Calculations on Ag2HgSnS3Te (010) [No. 8] (4.1 Å film) with r2SCAN yield a valence band maximum below the vacuum level of 6.05 eV. With rVV10, we obtain for a sheet of SnTeS4 [C2/m] (1 layer) a valence band maximum below the vacuum level of 6.23 eV.